Computed values

When a pair of neutral K and V atoms in vacuum (lowest-lying state found, measured from the free-atom dissociation limit) is calculated with scalar-relativistic CCSD(T) (remark: not checked against measurements), the interaction energy (0.6 Å apart) is 531.3 eV, the interaction energy (0.7 Å apart) is 316.3 eV, the interaction energy (0.8 Å apart) is 188.3 eV, the interaction energy (0.9 Å apart) is 119.2 eV, the interaction energy (1 Å apart) is 80.24 eV and the interaction energy (1.1 Å apart) is 53.64 eV.
When cubic Ni<sub>2</sub>TiIn (Fm-3m, No. 225) (at the r2SCAN equilibrium geometry) is calculated with LAK + Boltzmann transport with a constant mean free path (remark: not checked against measurements; the lattice has imaginary phonons at 295 K in one or more functionals), the transverse orbital magnetoresistance Δρ/ρ (averaged over three axes, with field times mean free path at 100 T nm) is 1.3 %, the transverse orbital magnetoresistance Δρ/ρ (averaged over three axes, with field times mean free path at 1000 T nm) is 38 %, the longitudinal orbital magnetoresistance Δρ/ρ (averaged over three axes, with field times mean free path at 100 T nm) is 0.83 % and the longitudinal orbital magnetoresistance Δρ/ρ (averaged over three axes, with field times mean free path at 1000 T nm) is 13 %.
We ran ωB97M-V/SMD//B3LYP-D4 on the aqueous cleavage of the In-O bond of In(OH)2(H2O)-OSn(OH)3 (a cluster model of an oxide of In, Ga, Zn or Sn, such as IGZO or ITO) by H3PO4 (3 additional explicit waters, etchant concentration 1 mol/L, via initial coordination of the entering group to the metal) (remark: this method missed its lab check; includes the metal's uptake of water; the metal may hold too few waters; forms with a further bridge, which can be much lower, were left out) and found that its Gibbs energy of the reactant complex relative to the separated reactants (25 °C) is -78.7 kJ/mol, its Gibbs energy of the intermediate relative to the separated reactants (with the bond whole and a new group other than water on the metal, 25 °C) is -130.8 kJ/mol, its Gibbs energy of the second transition state relative to the separated reactants (In-O breaks, 25 °C) is -87.9 kJ/mol and its Gibbs energy of the product complex relative to the separated reactants (25 °C) is -90.0 kJ/mol.
When an O atom (bonded to 1 Si at 1.67 Å and 1 Hf at 1.92 Å with an angle of 137°; bonded to the added Hf; 2.4 Å into the amorphous SiO2 from the interface) at interstitial Hf (charge -2; 1.1 Å into the amorphous SiO2 from the interface) in a stack of m-HfO<sub>2</sub>(001) on a-SiO<sub>2</sub> is calculated with r2SCAN ΔSCF on HSE06 geometries (remark: atoms' shifts narrowly missed their lab check; one small model of the interface; includes a wider rearrangement of the stack; atoms move off their sites; includes this model's interface dipole), the core-level O 1s binding-energy shift (relative to the mean line inside the monoclinic HfO2 without the defect) is -1.50 eV.
When Ta<sub>2</sub>AlC MAX phase is calculated with TASK (remark: not checked against measurements), the product ρλ of resistivity and mean free path (constant mean free path, along a) is 10.4 ×10⁻¹⁶ Ω m², the product ρλ of resistivity and mean free path (constant mean free path, along c) is 48.4 ×10⁻¹⁶ Ω m² and the product ρλ of resistivity and mean free path (constant mean free path, averaged over directions) is 14.0 ×10⁻¹⁶ Ω m².
We ran CCSD(T)//ωB97X-D3(BJ) on the W⁻ + C<sub>6</sub>H<sub>6</sub> channel in DEA to W(C<sub>6</sub>H<sub>6</sub>) in the gas phase (remark: not checked against measurements; some of this molecule's thresholds have a large triples correction; a ground state's spin is unsure) and found that its thermochemical threshold energy at 0 K is 1.05 eV.
We ran ωB97X-D3(BJ) on the TS of the ligand exchange CuI(g) + SiH<sub>2</sub>Cl<sub>2</sub>(g) → CuCl(g) + SiH<sub>2</sub>ClI(g) (via the spin-singlet route) and found that its Cu-I distance (breaking bond) is 2.36 Å, its Cu-I Mayer bond order (breaking bond) is 1.00, its Si-Cl distance (breaking bond) is 2.80 Å, its Si-Cl Mayer bond order (breaking bond) is 0.25, its Cu-Cl distance (forming bond) is 2.09 Å and its Cu-Cl Mayer bond order (forming bond) is 0.86.
We ran r2SCAN+rVV10 on t-phase (P42/nmc) ZrO<sub>2</sub> with Al and Y dopants on 6.25% and 6.25% of the cation sites and compensating vacancies on 3.12% of the O sublattice (fully relaxed Zr<sub>28</sub>Al<sub>2</sub>Y<sub>2</sub>O<sub>62</sub> supercell, one special quasi-random structure) (remark: not checked against measurements) and found that its Hill bulk modulus is 189 GPa and its Hill shear modulus is 72 GPa.
When a T-phase (P4mm) PbTiO<sub>3</sub> (001) layer between two grounded Pt (001) contacts (17 cation planes thick, ending in PbO, fcc Pt strained to fit the film, abrupt single-domain model) is calculated with TASK on r2SCAN+rVV10 geometries (remark: not checked against measurements), the out-of-plane electric field in the film (negative if it opposes the polarization) is -1.5 MV/cm.
We ran scalar-relativistic LDA on a pair of neutral Rb and Lu atoms in vacuum (b = 0 trajectory on the lowest electronic state found, as a function of relative translational energy) (remark: not checked against measurements) and found that its distance of closest approach (at 1000 eV) is 0.682 Å and its distance of closest approach (at 3000 eV) is 0.504 Å.
We ran TASK on r2SCAN geometries on InGaZnO<sub>4</sub> (R3m) doped with germanium to 7.7×10²⁰ atoms/cm³ (6.25% of the indium sites) (host crystal with unmixed Ga and Zn layers at its undoped r2SCAN lattice constants, regularly spaced neutral dopants, without spin-orbit effects) (remark: the same calculation in HSE06 missed its lab check) and found that its Fermi level above the valence band edge is 3.447 eV, its rise of the absorption edge is 0.779 eV, its optical effective mass of the electrons is 0.407 m_e and its unscreened plasma energy is 1.61 eV.
We ran LAK on r2SCAN geometries on an In atom (neighbours O at 2.06, 2.12, 2.12, 2.13 and 2.21 Å; H at 2.14 Å; nearest metal Zn at 3.03 Å; 2.14 Å from the defect) at an O vacancy holding two H (charge +1; as two H on metals; the missing O was bonded to 2 In and 2 Zn; nearest metals In at 2.0 Å, In at 2.2 Å, Zn at 2.2 Å, Zn at 2.3 Å and Ga at 3.4 Å) in amorphous InGaZnO4 of low density (5.24 g/cm³) (remark: a learned potential made the glass; the isotropic part lacks core polarization; this form is never the stable one in HSE06) and found that its isotropic ¹¹⁵In hyperfine coupling is -52.5 MHz, its principal ¹¹⁵In hyperfine value (smallest in size) is -50.8 MHz, its principal ¹¹⁵In hyperfine value (middle in size) is -52.9 MHz and its principal ¹¹⁵In hyperfine value (largest in size) is -53.8 MHz.